Calculated properties

compound & system & theory & remark & result \\
\hline
subsurface hydrogen occupying an interstitial position in Ir(100) & 1.7 hydrogen atoms per nm², in the most stable of the sites lying up to 2.15 Å under the surface & rev-vdW-DF2 & the real surface reconstructs, unlike this one & largest displacement of a host atom 0.10 Å; strain energy of the host lattice 0.20 eV \\
subsurface interstitial O under the Cu(111) surface & the most weakly bound atom of an adsorbed layer of 5.9 O atoms/nm² (3 per cell), with the others left on the surface, most stable site 2.15 to 4.3 Å deep & rev-vdW-DF2 & metastable, as a structure with another adatom moved lies lower & largest displacement of a host atom (in the cell, from all its O atoms together) 0.33 Å; strain energy of the host lattice (in the cell, from all its O atoms together) 1.03 eV \\
Si adatom on Rh(111) & lowest-energy site at a coverage of 1.8 Si/nm² & rev-vdW-DF2 & - & largest displacement of a host atom 0.11 Å; strain energy of the host lattice 0.13 eV \\
transition-state structure for H diffusing into NiSi(111) (Ni/Si termination) & axes b < a < c, 1.3 H atoms/nm², between its most stable site up to 2.15 Å deep and that 2.15 to 4.3 Å deep & rev-vdW-DF2 & - & largest displacement of a host atom 0.20 Å; strain energy of the host lattice 0.33 eV \\
subsurface hydrogen occupying an interstitial position in Mo(110) & 1.8 hydrogen atoms per nm², in the most stable of the sites lying up to 2.15 Å under the surface & rev-vdW-DF2 & - & largest displacement of a host atom 0.17 Å; strain energy of the host lattice 0.29 eV \\
interstitial H atom beneath the IrSi(011) surface with Si termination & axes b < a < c, the most weakly bound atom of an adsorbed layer of 10.2 H atoms/nm² (8 per cell), with the others left on the surface, most stable site 2.15 to 4.3 Å deep & rev-vdW-DF2 & a whole plane shifted sideways, so it may depend on the slab's size & largest displacement of a host atom (in the cell, from all its H atoms together) 0.30 Å; strain energy of the host lattice (in the cell, from all its H atoms together) 0.82 eV \\
subsurface interstitial Cl under the Si-terminated CoSi2(111) surface & 2.0 Cl atoms/nm², most stable site 2.58 to 5.16 Å deep & rev-vdW-DF2 & a whole plane shifted sideways, so it may depend on the slab's size & largest displacement of a host atom 0.90 Å; strain energy of the host lattice 3.95 eV \\
saddle point for O migration into the Al-terminated (100) surface of RuAl & O coverage 1.4 atoms/nm², between the most stable subsurface sites at depths of up to 2.15 Å and 2.15–4.3 Å & rev-vdW-DF2 & - & largest displacement of a host atom 0.34 Å; strain energy of the host lattice 1.75 eV \\
subsurface nitrogen occupying an interstitial position in Pt(111) & 2.1 nitrogen atoms per nm², in the most stable of the sites lying up to 2.15 Å under the surface & rev-vdW-DF2 & - & largest displacement of a host atom 0.34 Å; strain energy of the host lattice 1.02 eV \\